When BiGa$_2$Cu$_6$Sb (#187) is calculated with DFT-PBEsol, the calculated bandgap energy is 0.0 eV.

We ran OFR2 on BeCd$_3$Te$_4$ (#160) and found that its calculated bandgap energy is 1.1 eV.